detailed balance with unit sticking on rev-vdW-DF2 run on SiHF3 on the Si/Ti-terminated C54 TiSi2(131) surface (a < b < c setting) (remark: this method missed its lab check on binding energies; some starts fell apart, so it may be short-lived) finished: log10 of the desorption rate constant in s⁻¹ at 200 °C = 3.4, log10 of the desorption rate constant in s⁻¹ at 300 °C = 5.7, log10 of the desorption rate constant in s⁻¹ at 400 °C = 7.2
detailed balance with unit sticking on rev-vdW-DF2 run on MoO2Cl on Si-terminated Mo3Si(110) (remark: this method missed its lab check on binding energies) finished: log10 of the desorption rate constant in s⁻¹ at 200 °C = -26.2, log10 of the desorption rate constant in s⁻¹ at 300 °C = -18.4, log10 of the desorption rate constant in s⁻¹ at 400 °C = -12.9
detailed balance with unit sticking on optB88-vdW//rev-vdW-DF2 run on POF3_ads on molybdenum (110) (remark: the same calculation in rev-vdW-DF2 missed its lab check on binding energies) finished: log10 of the desorption rate constant in s⁻¹ at 200 °C = -2.2, log10 of the desorption rate constant in s⁻¹ at 300 °C = 1.0, log10 of the desorption rate constant in s⁻¹ at 400 °C = 3.2
detailed balance with unit sticking on r2SCAN+rVV10//rev-vdW-DF2 run on BH2OC(CH3)(CHC(CH3)(O)) surface species on Pt(111) (remark: the same calculation in rev-vdW-DF2 missed its lab check on binding energies) finished: log10 of the desorption rate constant in s⁻¹ at 200 °C = 8.0, log10 of the desorption rate constant in s⁻¹ at 300 °C = 9.8, log10 of the desorption rate constant in s⁻¹ at 400 °C = 11.0
detailed balance with unit sticking on r2SCAN+rVV10//rev-vdW-DF2 run on Ni(111)-adsorbed BH2OCH(CH2N(CH3)2)(CH3) (remark: the same calculation in rev-vdW-DF2 missed its lab check on binding energies) finished: log10 of the desorption rate constant in s⁻¹ at 200 °C = -4.7, log10 of the desorption rate constant in s⁻¹ at 300 °C = -0.8, log10 of the desorption rate constant in s⁻¹ at 400 °C = 1.9
detailed balance with unit sticking on optB88-vdW//rev-vdW-DF2 run on Al/Rh-terminated RhAl(110) with adsorbed HCl (remark: the same calculation in rev-vdW-DF2 missed its lab check on binding energies; some starts fell apart, so it may be short-lived) finished: log10 of the desorption rate constant in s⁻¹ at 200 °C = 10.9, log10 of the desorption rate constant in s⁻¹ at 300 °C = 11.4, log10 of the desorption rate constant in s⁻¹ at 400 °C = 11.6
detailed balance with unit sticking on optB88-vdW//rev-vdW-DF2 run on TaF4 on Si-terminated TaSi2(10-12) (remark: the same calculation in rev-vdW-DF2 missed its lab check on binding energies) finished: log10 of the desorption rate constant in s⁻¹ at 200 °C = -7.0, log10 of the desorption rate constant in s⁻¹ at 300 °C = -2.8, log10 of the desorption rate constant in s⁻¹ at 400 °C = 0.1
detailed balance with unit sticking on r2SCAN+rVV10//rev-vdW-DF2 run on (CH3)3CNH2 adsorbed on Co(0001) (remark: the same calculation in rev-vdW-DF2 missed its lab check on binding energies) finished: log10 of the desorption rate constant in s⁻¹ at 200 °C = 4.3, log10 of the desorption rate constant in s⁻¹ at 300 °C = 6.5, log10 of the desorption rate constant in s⁻¹ at 400 °C = 8.0